Simulation summary

La-substituted Pbca ZrO2 (antipolar orthorhombic), La/(all cations) = 6.25%, compensating O vacancy site fraction = 1.56%, lattice-matched to the polar phase's (111) plane under +2% biaxial strain, own minimum-energy orientation, cation disorder from a single Zr30La2O63 SQS by HSE06 on r²SCAN+rVV10 geometries (remark: not checked against measurements) => calculated band gap (counting any defect levels) 5.27 eV